Task: estimate the r2SCAN+D3(BJ) result for a sheet of IrBr3 (C2/m) (2 layers).
Answer: mean distance to the closest neighbouring atom 2.492 Å, distance between the outermost atomic planes 8.832 Å and mean interlayer distance 6.043 Å

Task: estimate the DFT (PBE) result for a (0001) slab of hcp Ru (4.3 Å film).
Answer: mean distance to the closest neighbouring atom 2.538 Å, slab thickness between the outermost nuclei 1.992 Å and shortest interatomic distance 2.538 Å

Q: What does DFT (PBEsol) give for a (010) slab of Ba2LaTaO6 (No. 12) (9.1 Å film)?
A: The mean distance to the closest neighbouring atom is 2.140 Å, the slab thickness between the outermost nuclei is 8.483 Å and the shortest interatomic distance is 1.872 Å.

Task: estimate the PBE+D3(BJ) result for a sheet of ZrTiTe4 (P2/m) (1 layer).
Answer: mean distance to the closest neighbouring atom 2.800 Å, distance between the outermost atomic planes 3.644 Å, lattice constant a 3.767 Å and lattice constant b 6.587 Å

Task: estimate the DFT (PBE) result for the (11-20) surface of NiZnInSb (P3m1) (8.5 Å film).
Answer: mean distance to the closest neighbouring atom 2.547 Å, slab thickness between the outermost nuclei 6.610 Å and shortest interatomic distance 2.509 Å

Task: estimate the DFT (PBE) result for a (101) slab of L10 MnGa (No. 123) (8.7 Å film).
Answer: mean distance to the closest neighbouring atom 2.635 Å, slab thickness between the outermost nuclei 6.963 Å and shortest interatomic distance 2.631 Å

Task: estimate the DFT (PBEsol) result for a (110) slab of NbAs (No. 109) (4.9 Å film).
Answer: mean distance to the closest neighbouring atom 2.586 Å, slab thickness between the outermost nuclei 3.981 Å and shortest interatomic distance 2.565 Å

Q: What does DFT (PBE) give for the (110) surface of zinc-blende GaN (F-43m) (11.3 Å film)?
A: The mean distance to the closest neighbouring atom is 1.933 Å, the slab thickness between the outermost nuclei is 9.716 Å and the shortest interatomic distance is 1.862 Å.

Q: What does r2SCAN meta-GGA give for a (001) slab of Hf3CN2 (No. 71) (14.5 Å film)?
A: The mean distance to the closest neighbouring atom is 2.226 Å, the slab thickness between the outermost nuclei is 12.74 Å and the shortest interatomic distance is 2.139 Å.

Q: What does DFT (PBEsol) give for the (100) surface of In (I4/mmm) (6.7 Å film)?
A: The mean distance to the closest neighbouring atom is 3.196 Å and the slab thickness between the outermost nuclei is 4.824 Å.

Task: estimate the r2SCAN meta-GGA result for a (110) slab of antifluorite Na2Se (No. 225) (19.3 Å film).
Answer: mean distance to the closest neighbouring atom 2.895 Å, slab thickness between the outermost nuclei 16.62 Å and shortest interatomic distance 2.849 Å

Q: What does DFT (PBEsol) give for the (110) surface of SrAg2 (Imma) (10.1 Å film)?
A: The mean distance to the closest neighbouring atom is 2.897 Å, the slab thickness between the outermost nuclei is 9.202 Å and the shortest interatomic distance is 2.725 Å.

Task: estimate the DFT (PBEsol) result for a (10-11) slab of RhCo (No. 166) (6.7 Å film).
Answer: mean distance to the closest neighbouring atom 2.456 Å, slab thickness between the outermost nuclei 5.963 Å and shortest interatomic distance 2.395 Å

Q: What does PBE+D3(BJ) give for a two-dimensional crystal of LuTlAsCl (No. 160) (2 layers)?
A: The mean distance to the closest neighbouring atom is 2.818 Å, the distance between the outermost atomic planes is 13.07 Å and the mean interlayer distance is 8.121 Å.

Q: What does DFT (PBEsol) give for a thin film exposing the (100) face of Lu2Pd2In (about 8 Å thick (on the ordered crystal's own axes), with La for the outermost Lu)?
A: The mean distance to the closest neighbouring atom is 2.817 Å, the distance between the outermost atomic planes is 6.599 Å and the nearest-neighbour distance from a substitution site to the rest of the slab is 2.901 Å.

Task: estimate the DFT (PBEsol) result for a (100) slab of CoNbO4 (No. 12) (11.5 Å film).
Answer: mean distance to the closest neighbouring atom 1.868 Å, slab thickness between the outermost nuclei 10.24 Å and shortest interatomic distance 1.788 Å

Q: What does DFT (PBEsol) give for a (110) slab of B1 PbTe (18.2 Å film)?
A: The mean distance to the closest neighbouring atom is 3.078 Å, the slab thickness between the outermost nuclei is 16.16 Å and the shortest interatomic distance is 3.039 Å.

Task: estimate the r2SCAN meta-GGA result for a (110) slab of rock salt TaC (11.0 Å film).
Answer: mean distance to the closest neighbouring atom 2.173 Å, slab thickness between the outermost nuclei 9.472 Å and shortest interatomic distance 2.092 Å

Task: estimate the DFT (PBE) result for a (001) slab of ε-FeSi-type NiSi (9.0 Å film).
Answer: mean distance to the closest neighbouring atom 2.334 Å, slab thickness between the outermost nuclei 7.725 Å and shortest interatomic distance 2.282 Å

Task: estimate the DFT (PBEsol) result for a (001) slab of FeSi-type ZrSb (5.6 Å film).
Answer: mean distance to the closest neighbouring atom 2.940 Å, slab thickness between the outermost nuclei 3.833 Å and shortest interatomic distance 2.940 Å

Task: estimate the DFT (PBE) result for a (110) slab of L21 NbFe2Al (4.2 Å film) (remark: doubtful).
Answer: mean distance to the closest neighbouring atom 2.405 Å, slab thickness between the outermost nuclei 2.283 Å and shortest interatomic distance 2.369 Å

Q: What does DFT (PBE) give for the (010) surface of GaAlSb2 (Cm) (8.8 Å film)?
A: The mean distance to the closest neighbouring atom is 2.683 Å, the slab thickness between the outermost nuclei is 7.227 Å and the shortest interatomic distance is 2.669 Å.

Q: What does DFT (PBE) give for the (110) surface of Pb3SnSeTe3 (P4/mmm) (9.7 Å film)?
A: The mean distance to the closest neighbouring atom is 3.109 Å, the slab thickness between the outermost nuclei is 6.532 Å and the shortest interatomic distance is 2.949 Å.

Q: What does rev-vdW-DF2 give for a two-dimensional crystal of GeBiSbSe4 (No. 160) (2 layers)?
A: The mean distance to the closest neighbouring atom is 2.811 Å, the distance between the outermost atomic planes is 23.70 Å and the mean interlayer distance is 13.16 Å.

Task: estimate the DFT (PBEsol) result for a thin film exposing the (100) face of GeSiN2O (about 10 Å thick (on the ordered crystal's own axes), with P for the outermost N).
Answer: mean distance to the closest neighbouring atom 1.736 Å, distance between the outermost atomic planes 9.549 Å and nearest-neighbour distance from a substitution site to the rest of the slab 2.103 Å

Task: estimate the DFT (PBEsol) result for a (10-10) slab of NiAs-type SnCu (No. 194) (14.3 Å film).
Answer: mean distance to the closest neighbouring atom 2.561 Å, slab thickness between the outermost nuclei 12.68 Å and shortest interatomic distance 2.462 Å

Task: estimate the DFT (PBEsol) result for a (110) slab of cubic LiI (4.2 Å film).
Answer: mean distance to the closest neighbouring atom 2.686 Å, slab thickness between the outermost nuclei 2.432 Å and shortest interatomic distance 2.686 Å

Task: estimate the PBE+D3(BJ) result for a two-dimensional crystal of ordered GaTe0.5Se0.5 (No. 164) (2 layers).
Answer: mean distance to the closest neighbouring atom 2.518 Å, distance between the outermost atomic planes 13.08 Å and mean interlayer distance 8.162 Å

Task: estimate the DFT (PBEsol) result for the (11-20) surface of InGaN2 (P3m1) (8.4 Å film).
Answer: mean distance to the closest neighbouring atom 1.958 Å, slab thickness between the outermost nuclei 7.058 Å and shortest interatomic distance 1.849 Å

Q: What does DFT (PBEsol) give for a (11-20) slab of ZrWN2 (No. 187) (5.5 Å film)?
A: The mean distance to the closest neighbouring atom is 2.099 Å, the slab thickness between the outermost nuclei is 4.328 Å and the shortest interatomic distance is 2.035 Å.

Task: estimate the DFT (PBE) result for a (110) film of KCl (about 11 Å thick, with Na for the outermost K).
Answer: mean distance to the closest neighbouring atom 2.953 Å, distance between the outermost atomic planes 8.654 Å and nearest-neighbour distance from a substitution site to the rest of the slab 2.786 Å

Q: What does r2SCAN meta-GGA give for a (100) slab of orthorhombic RuB2 (7.1 Å film)?
A: The mean distance to the closest neighbouring atom is 1.882 Å, the slab thickness between the outermost nuclei is 5.573 Å and the shortest interatomic distance is 1.712 Å.